Computed values

Formula & Space group & Case & Method & Remark & Result \\
\hline
Cl$_{3}$Mg$_{3}$P & Pm, #6 & - & PET-OMat-S (machine-learned potential) & - & bulk modulus B$_{0}$ 18 GPa \\
HfNb2AlC4 & Pmmm & - & PBEsol+DMFT & - & maximum dynamically screened moment of a d shell in the paramagnetic state 0.000 Bohr magnetons; largest unscreened (instantaneous) d-shell local moment 1.637 Bohr magnetons; quasiparticle mass renormalisation 1.033 \\
SnSi3 & Pmmn & -0.75% biaxial strain in the (010) plane & LDA & without LO-TO splitting & ω$_{max}$(Γ) 498 cm-1 \\
C$_{2}$CoMg$_{2}$Ni$_{5}$ & I4/mmm, #139 & - & r²SCAN & doubtful: the cells may be in different spin or electronic states, so their differences needn't come from the stated change & volume 10.8 Å^3/atom \\
FIOSn$_{2}$ & Cmme, #67 & - & GGA-PBEsol & - & volume 21.4 Å^3/atom \\
Ag$_{2}$PbSe$_{2}$ & P$\bar{3}$m1, #164 & - & r²SCAN & - & average electron effective mass 0.15 mₑ \\
In$_{2}$La$_{3}$Si & P$\bar{3}$m1, #164 & - & GGA-PBEsol & - & heat of formation -0.53 eV atom⁻¹ \\
ε-Co$_{3}$N & - & - & MACE-MPA-0 (machine-learned potential) & - & volume 9.4 Å^3/atom \\
Al$_{3}$As$_{2}$Sb & Imm2, #44 & - & GGA-PBEsol & doubtful & average high-frequency dielectric constant 10.59; orientation-averaged phonon thermal conductivity at room temperature 34.70 W/(m·K); orientation-averaged phonon thermal conductivity at room temperature for isotopically pure material 35.17 W/(m·K); direction-averaged n(0) 3.254 \\
Ir3Zn & I4/mmm & - & HSE06 & - & Debye temperature (elastic) 377.6 K \\
GaN$_{3}$Sc$_{2}$ & P$\bar{3}$m1, #164 & - & PBEsol on HSE06 bands + spin-orbit coupling & - & 300 K electron mobility averaged over x, y and z 375.2 cm2/V·s; electron mobility in the ab plane at room temperature 383.5 cm2/V·s; electron mobility μ$_{e}$ in the c direction at room temperature 358.8 cm2/V·s; directionally averaged electron mobility in the plane of the applied strain at room temperature 383.5 cm2/V·s; out-of-plane electron mobility at room temperature under in-plane strain 358.8 cm2/V·s; p-type carrier mobility at room temperature (orientational average) 204.6 cm2/V·s \\
SrEuSb$_{2}$As$_{2}$ & Pm, monoclinic & - & LDA+U & - & calculated VBM–CBM gap 0.00 eV \\